## zinc-blende silicon carbide, silver substituting for silicon, neutral, 3 unpaired electrons
PBEsol (partly with r²SCAN force constants) + T-matrix results
remark: not checked against measurements; leaves out scattering by the defect's spin or reorientation; from a small supercell, whose images affect the defect strongly
resonant phonon-scattering frequency: 3.6 THz